PBEsol ΔSCF on r²SCAN+rVV10 geometries gives a C atom (in a molecule with no bond to the surface; bonded to 2 H and 2 C; one of 2 alike) of intact adsorbed BuPO3H2 on a-SiO2 functionalized with OH at 4.1 groups/nm² (coverage 0.69 × 10¹⁴ cm⁻²) (remark: not checked against measurements; one small patch, and a learned potential made the glass; the surface is metastable, as it has a lower form) a core-level C 1s binding-energy shift (relative to C bonded to 2 H and 2 C in gaseous BuPO3H2, 1.52 and 1.52 Å from its heavy neighbours) of -0.78 eV.